Q: What does PBEsol ΔSCF on r²SCAN geometries give for C replacing B in boron nitride (BN) (space group F4̄3m) (charge -1, atom: B with 3 N at 1.54 Å and 1 C at 1.61 Å, 1.6 Å from the defect) (remark: such values missed their lab check, which had only other elements)?
A: The ΔEB(B 1s) relative to the perfect crystal is -1.39 eV.

Task: estimate the PBEsol ΔSCF on r²SCAN+rVV10 geometries result for a B atom (in BF2; bonded to 2 F, and to O of the surface) of reacted BF3 (split into BF2 (on O) and F (on Si)) on amorphous SiO₂ with 4.1 OH groups/nm² (coverage 0.69 per nm²) (remark: not checked against measurements; one small patch, and a learned potential made the glass; the surface is metastable, as it has a lower form; other products may be lower).
Answer: B 1s binding energy shift relative to B bonded to 3 F in gas-phase BF₃ -2.29 eV

Task: estimate the r²SCAN ΔSCF on r²SCAN+rVV10 geometries result for a B atom (bonded to 4 H and B) of intact adsorbed B2H6 on bare RuAl(110) (coverage 1.00 per nm²) (remark: not checked against measurements; at best metastable, as a reacted form is lower; a charge-transfer final state, so the main line may lie higher).
Answer: work-function-corrected B 1s BE shift (adsorbate-free surface Φ added) relative to B bonded to 4 H and B in gas-phase B₂H₆ -2.53 eV and B 1s binding-energy shift due to final-state screening (relative to B with bonds to 4 H and B in B₂H₆ vapour, after adding the adsorbate-free surface's work function) -2.98 eV